DFT results

Compound & Functional & Remark & Energy barrier for the surface reaction from the adsorbed initial state [eV] \\
\hline
reaction RuCp(CO)* → Ru(CO)* + (Cp)* on Ru(0001) & r2SCAN+rVV10//rev-vdW-DF2 & the same calculation in rev-vdW-DF2 missed its lab check; close to its periodic image, so may depend on the cell's size; DFT didn't follow the whole path & 0.71 \\